According to DFT-r2SCAN, interstitial O next to interstitial O in InGaZnO4 (P2/m) (Ga and Zn ordered in rows, charge -2, on the O site with 2 Ga at 1.89 to 1.90 Å and 2 Zn at 1.99 to 2.34 Å) (remark: such values missed their lab check, which had only other elements) has an initial-state chemical shift of the gallium 2p binding energy for one atom 1.3 Å from the centre of the defect, referenced to the perfect lattice of -1.28 eV, an initial-state chemical shift of the gallium 2p binding energy for one atom 2.0 Å from the centre of the defect, referenced to the perfect lattice of -1.35 eV, an initial-state chemical shift of the zinc 2p binding energy for one atom 2.7 Å from the centre of the defect, referenced to the perfect lattice of -0.97 eV, an initial-state chemical shift of the zinc 2p binding energy for one atom 3.0 Å from the centre of the defect, referenced to the perfect lattice of -0.95 eV and an initial-state chemical shift of the zinc 2p binding energy for one atom 3.1 Å from the centre of the defect, referenced to the perfect lattice of -0.65 eV.